Simulation summary

| compound | symmetry | theory | density [g/cm³] | E_compound − E_competing phases [meV atom⁻¹] | cohesive energy Ec [eV/atom] |
|---|---|---|---|---|---|
| Ra3Y2O5Se | P4/mmm | r2SCAN | 7.18 | -4 | 5.78 |